formula  symmetry  system  theory  average S–O bond length over 3 bonds to the defect S [Å]
monoclinic HfO2  P21/c  S on O's site next to Sr on Hf's site, charge +4, at a 3-fold site of O, C1 symmetry  PBEsol at r²SCAN's lattice  1.566